Boltzmann equation in r2SCAN run on CdZnSbAs [P21/c] finished: share of the lattice thermal conductivity that is tunnelling between modes at 300 K by the Boltzmann equation in r2SCAN = 13.81 %, ratio of the best direction's lattice thermal conductivity to the worst's at 300 K by the Boltzmann equation in r2SCAN = 1.55, lattice thermal conductivity in its worst direction at 300 K by the Boltzmann equation in r2SCAN = 0.94 W/(m K), mean width of the phonons, as a share of their frequency, at 300 K by the Boltzmann equation in r2SCAN = 4.88 %, mean lattice thermal conductivity at 300 K by the Boltzmann equation in r2SCAN = 1.23 W/(m K)